Ba2CaNbO6 (C2/m), -1.5% [100] uniaxial strain / r2SCAN / DOS within ~0.2 eV of E_F 0.931 states/eV per atom / strain energy per atom 1.620 meV atom⁻¹ / uniaxial normal stress (compression negative) -2.208 GPa
SnSi3Ge6 (Cm) / HSE06 / formation energy from the elements 0.05 eV/atom
SrCaMgS3 (C2/c) / GW (G0W0@r²SCAN) / theoretical E_g^dir 4.727 eV
ordered Cd0.4Zn0.6Te (I-4m2) / r2SCAN / volume 31.1 Å³/atom
TiPt4Al (Cmmm) / EAM (force field) (remark: doubtful: it relaxed to a cell whose proportions differ from the given one's by over 8%; without LO-TO splitting) / highest Γ-point phonon frequency 303 cm⁻¹
SnGeO3 (R3m) / WC / formation energy from the elements -1.34 eV/atom
Hf2GaN (P6_3/mmc) / PET-OMAD-S (machine-learned potential) / volume 15.2 Å³/atom
RbLiZnF6 (P312), -1.5% [0001] uniaxial strain / BEEF-vdW / volume 16.7 Å³/atom
Pt3S4TeSe (Cm) / rev-vdW-DF2 / ω_max(Γ) of the simulation cell 325.1 cm⁻¹ / Pt3S4Te2–Pt3S4Se2 mixing energy (C2/m endmembers as reference) 1.923 meV atom⁻¹
YSc3S8 (P1) / r2SCAN / mass density 3.241 g/cm3 / mean nearest-neighbour distance 2.421 Å / unit-cell edge length a 4.764 Å / unit-cell parameter b 7.459 Å / c-axis lattice parameter 8.145 Å / mean bond length at the Y site for 7-fold coordination 2.766 Å
K6O2Te (P-31m) / r2SCAN / conduction-band effective mass 0.38 mₑ
Hf2CdC (R-3m) / PBEsol (remark: without LO-TO splitting) / highest Γ-point phonon frequency 607 cm⁻¹